Calculated properties

SiO2 on Si3N4, N atom (bonded to 4 Si at 1.84 to 2.01 Å; 4.4 Å from the defect's centre; 5.3 Å into the amorphous Si3N4 from the other interface) at an N vacancy (charge +1; 6.2 Å into the amorphous Si3N4 from the interface) in a stack
functional: HSE06
remark: one small model of the interface
ground-state intrinsic atomic orbital charge q_IAO of N: -1.00 e

the gas-phase ligand exchange Al(CH3)2Cl + SiH2I2 → Al(CH3)ClI + SiH2ICH3
functional: r²SCAN-D4//ωB97X-D3(BJ)
remark: not checked against measurements
enthalpy barrier at 298 K with respect to the free reactants on the singlet potential energy surface: 74.8 kJ/mol

In-Ga-Zn oxide (amorphous, 4:1:1 metal atomic ratio), O atom (bonded to 1 In, 1 Ga and 1 Zn; to 2 In, 1 Ga and 1 Zn without the defect; 2.48 Å from the defect) at an O vacancy holding two H (charge 0; as two H on metals; the missing O was bonded to 4 In; nearest metals In at 2.1 Å, In at 2.2 Å, In at 2.3 Å, In at 2.4 Å and Ga at 3.2 Å)
functional: r2SCAN
remark: such values missed their lab check; a learned potential made the glass
¹⁷O quadrupole coupling C_Q (eQV_zz/h): 4.93 MHz
EFG tensor asymmetry: 0.75

Ge(111), with one H on each top Ge atom, after adsorbing 3.2 HCl per nm², reaction HCl(g) → HCl(surface, split or whole), 1.25 nm² cell
functional: HSE06//r²SCAN+rVV10
remark: r2SCAN+rVV10 missed its lab check on metals; a rebuilt layer, which a real surface needn't reach
average reaction energy from zero to this coverage: -0.09 eV
incremental reaction energy, averaged from 2.4 per nm² up to this coverage: -0.23 eV

Ga7AlAs8 (F-43m), Co on Ga's site, an ordered alloy, on the 4a site with 4 As neighbours at a mean 2.46 Å
functional: HSE06
remark: spin-orbit coupling matters here, and is left out; may be too deep; less sure for a partly filled d or f shell; this method missed its lab check
(0/−1) charge transition level above the VBM: 0.20 eV
(0/−1) charge transition level below the CBM: 1.29 eV

the aqueous cleavage of the Si-O bond of SiF2-O in the ring SiF2O(SiH2O) (a cluster model of strained SiO2) by H3PO4, 3 further explicit waters, etchant at 1 mol/L, associative path
functional: LC-ωPBE-D3(BJ)/SMD//B3LYP-D4
remark: this method missed its lab check; no saddle was found, so a constrained structure stands in for it
activation free energy from the separated reactants to the first transition state (Si–O bond formation) at 25 °C: 35.4 kJ/mol

cubic Ni3Si (No. 221), Ir incorporated on the Ni sublattice (IrNi), chemical potentials bounded by the elemental phases or spontaneous vacancy formation, competing compounds not considered
functional: PBEsol on r²SCAN geometries
remark: not checked against measurements
solution energy of Ir under Ni-rich conditions, relative to bulk Ir: 0.51 eV
solution energy of Ir under Si-rich conditions, relative to bulk Ir: -0.20 eV

argutite (GeO2), interstitial Pd (Pd_i), chemical potentials referenced to the elemental phases
functional: HSE06
remark: a lower state may be missing; a hybrid suits this metal reservoir poorly; not checked against measurements
formation energy with the Fermi level at midgap: 5.50 eV
thermodynamically stable charge state at EF = E_VBM + Eg/2: 2 e
defect formation energy at the valence band maximum (q = +4): -0.41 eV
defect formation energy at the valence band maximum (q = +3): 0.13 eV
defect formation energy at the valence band maximum (q = +2): 1.72 eV
defect formation energy at the valence band maximum (q = +1): 4.34 eV

H interstitial close to the Ge(110)/GeO2 interface, within amorphous GeO2, 1.3 Å off interface 2, attached to 1 O in charge state q = +1, to 1 O in charge state q = -1
functional: HSE06
remark: one site in one model; a metastable level; its rebonding leaves an atom further out short of a bond; the H stays a proton, with its electrons on the stack's own atoms; its depth differs with its charge; this method missed its lab check
(0/-1) charge transition level above the Ge VBM: 0.56 eV
(0/-1) charge transition level below the CBM of Ge: 0.10 eV
0/-1 CTL referenced to the VBM of amorphous GeO2: 3.95 eV
conduction band minimum of amorphous GeO2 minus the (0/-1) charge transition level: 1.24 eV

diffusion of the pair of substitutional As and a vacancy on Si sites along the (101) twin boundary in C54 TiSi2, a < b < c
functional: PBEsol
remark: not checked against measurements
segregation energy relative to the same defect in bulk TiSi2 (negative = favourable): -1.23 eV

CuAu-I ordered InGaAs2 (P-4m2), Te on As's site next to a vacancy of Ga, In and Ga in alternate (001) planes (the real alloy is mostly random), charge -2, atom: Te with 1 Ga at 2.65 Å and 2 In at 2.80 Å, part of the defect
functional: HSE06 ΔSCF on r²SCAN geometries
remark: such values missed their lab check, which had only other elements; one k-point can split like atoms by about 0.3 eV
ΔEB(Te 3d) relative to Te_As (q = +1): -1.07 eV

inner-sphere complex formation in water ([Cr(H2O)6]³⁺ + I⁻ ⇌ [CrI(H2O)5]²⁺ + H2O)
functional: ωB97M-V/C-PCM//B3LYP-D4 with no outer waters
remark: the same calculation in ωB97M-V/SMD missed its lab check
log stability constant (log₁₀ K) at 25 °C: 7.0